[r2SCAN + Landauer transport] Mo bicrystal (bcc) with C interstitial at its asymmetric Σ27 (1 -4 1)/(-11 -4 5) boundary, 35.4°, number 64 of 67 candidate sites, most stable first, ranked by a machine-learned force field, solute areal density 0.79 nm⁻² (remark: this method missed its lab check on pure metals' clean boundaries): solute-induced increase in specific grain boundary resistance = 0.037 fΩ m², Sharvin-corrected specific resistance = 0.982 fΩ m², 1 − T̄ for electrons incident from the (1 -4 1) grain (T̄ = mean transmission probability) = 54.8 %, 1 − T̄ for electrons incident from the (-11 -4 5) grain (T̄ = mean transmission probability) = 54.1 %, Landauer conductance per unit cross-sectional area = 0.5550 ×10¹⁵ S/m²